Computed values

r2SCAN+rVV10 predicts that C12H12N2S2 in No. 4 has a nearest neighbours (C–H) of 1.08 Å, a nearest neighbours (C–N) of 1.28 Å, a nearest neighbours (C–C) of 1.37 Å and a nearest neighbours (C–S) of 1.71 Å.
DFT (r2SCAN) predicts that Zr2BN in No. 63 has a nearest neighbours (B–B) of 1.82 Å and a nearest neighbours (Zr–N) of 2.21 Å.